Computed values

Calculations on Zn replacing Al in AlCHfTa (P-3m1) (on 1 of 8 sublattice sites) with SevenNet-l3i5 (machine-learned potential) yield a substitutional energy of 0.60 eV.

With PBE, we obtain for Se replacing P in cubic AlP (on 1 of 27 sublattice sites) a substitutional energy of 0.48 eV.